First-principles data

Compound, Symmetry, Theory, Energy of mixing from Pd4Au3Al and Ni4Au3Al in the I4/mmm structure [meV/atom]
Al1 Au3 Ni1 Pd3, C2/c, r2SCAN, 24.78